Simulation summary

Formula; Space group; Case; Functional; out-of-plane strain ε⊥ for the (001) orientation [%]
tetragonal In2GaAs3; I-4m2, #119; (001)-plane biaxial strain: -0.8%; DFT-PBE; 0.793
tetragonal WMoO6; P4cc, #103; (001)-plane biaxial strain: +0.5%; DFT-PBEsol; -0.156
YErV2O8; I-4; +1.5% biaxial strain in the (001) plane; DFT-PBEsol; -1.333
tetragonal NbNO; I41md, #109; (001)-plane biaxial strain: +1.5%; DFT-PBEsol; -2.062
tetragonal MnFeAs; P4/nmm, #129; (001)-plane biaxial strain: +1%; DFT-PBEsol; -0.657
tetragonal BaPbZr2O6; I4mm, #107; (001)-plane biaxial strain: -0.8%; DFT-PBEsol; 0.703
tetragonal Zr3GeO8; I-42m, #121; (001)-plane biaxial strain: +2.4%; DFT-PBEsol; -1.521
tetragonal La2Mn3AuSi4; P-4m2, #115; (001)-plane biaxial strain: +1.5%; DFT (LDA); -1.991
MoFe2Al; I4/mmm; -4.5% biaxial strain in the (001) plane; DFT-PBE; 7.168
Hf4ZrN5; I4/m; -0.8% biaxial strain in the (001) plane; DFT (r2SCAN); 0.319
tetragonal ZrNbN2; P4/mmm, #123; (001)-plane biaxial strain: +3.6%; DFT-PBE; -1.452
tetragonal Fe3CoNi2; P4/mmm, #123; (001)-plane biaxial strain: -1%; DFT-PBE; 1.146